* CuClI (C2/m), free-standing 2D crystal, 1 layer: rev-vdW-DF2 (remark: doubtful) E_vac − E_F 5.88 eV
* CaPtGe (calcium platinum germanide) (P2₁3), Ta_{Ca} defect, 1 in 8: r2SCAN (remark: doubtful: it includes the strain energy of another functional's geometry) substitution energy E_sub 3.37 eV